Calculations on a Ga atom (bonded to 4 O at 1.82 to 1.93 Å) in low-density amorphous InGaZnO4 (5.24 g/cm³) (no defects, quench #3) with r²SCAN (remark: such values missed their lab check; a learned potential made the glass) yield a quadrupole coupling C_Q of ⁷¹Ga of 24.5 MHz and a field-gradient asymmetry η of 0.47.